optB88-vdW on rev-vdW-DF2 geometries run on bare Ni(111) substrate, ordered monolayer of the thiol C11H25NS (R-SH → RS* + ½ H2, R = 11-aminoundecyl), coverage 4.81 molecules nm⁻², 1 per surface cell (remark: not checked against measurements; uncertain by about 0.2 μB) finished: change in the ferromagnetic slab's spin magnetic moment on monolayer formation = -0.4 μB per molecule
BEEF-vdW on rev-vdW-DF2 geometries run on bare Co(0001) substrate, ordered monolayer of the phosphonic acid C6H6F9O3P (R-PO(OH)2 → RPO3H* + ½ H2, R = 1H,1H,2H,2H-perfluorohexyl), coverage 3.17 molecules nm⁻², 1 per surface cell (remark: not checked against measurements; uncertain by about 0.2 μB) finished: change in the ferromagnetic slab's spin magnetic moment on monolayer formation = 0.1 μB per molecule